First-principles data

K₃NdPm₂Te₆ [C2/m, No. 12] was studied in r²SCAN+rVV10, where its mean atomic volume equals 36.6 Å3/atom. Nd2(SO4)3 [C2/c] was studied in r2SCAN, where its elastic stiffness C44 equals 20.2 GPa, its elastic stiffness C55 equals 35.5 GPa, its elastic stiffness C66 equals 28.4 GPa, its elastic stiffness C15 equals 5.5 GPa, its elastic stiffness C25 equals 8.2 GPa and its elastic stiffness C35 equals -11.1 GPa. Within r²SCAN+rVV10, K3Y2NpS6 [C2/m] is found to have an electron effective mass along a direction 3° from [100] of 0.55 m₀, an electron effective mass along b of 0.56 m₀ and an electron effective mass at 3° from the normal to the ab plane of 0.74 m₀. NiRuRhIr [R3m] was studied in r²SCAN + spin-orbit coupling, where its magnetocrystalline anisotropy K equals 1.77 MJ/m³ and its magnetocrystalline anisotropy (MCA) equals 0.58 meV per magnetic atom. Within r²SCAN shifted to the HSE06 gap, Cs₂HgF₄ [I4/mmm, No. 139] is found to have a long-wavelength refractive index of 1.59, a high-frequency relative permittivity of 2.53, a refractive index n (λ = 589 nm) of 1.61, a long-wavelength birefringence of 0.003, a birefringence (λ = 589 nm) of 0.001 and an Abbe number Vd of 44. BaSnO₃ [Pnma, No. 62] was studied in r2SCAN, where its elastic stiffness C44 equals 49.7 GPa, its elastic stiffness C55 equals 15.0 GPa and its elastic stiffness C66 equals 14.2 GPa. Within r²SCAN+rVV10, RbZnAuSe2 [Cmme] is found to have a 4p orbital population per Se atom (occupied states) of 5.0 and an occupied Se 4p band center relative to the valence band maximum of -2.81 eV. Within r2SCAN, DyH₂ [Fm-3m, No. 225] is found to have an absorptive part of the interband relative permittivity at 3 eV of 7.4 and an absorptive part of the interband relative permittivity at 5 eV of 4.7.